{"formula": "Ti3C2Ge", "sg": "P6_3/mmc", "case": "substitutional zirconium impurity at the titanium site (ZrTi) (6-fold site), site fraction 1/24", "xc": "GGA-PBEsol", "length of lattice vector a [angstrom]": 3.077, "cell length c [angstrom]": 17.77, "average nearest-neighbor distance at the 6-coordinate dopant site [angstrom]": 2.252, "ΔV_atom/V_atom [%]": 1.215}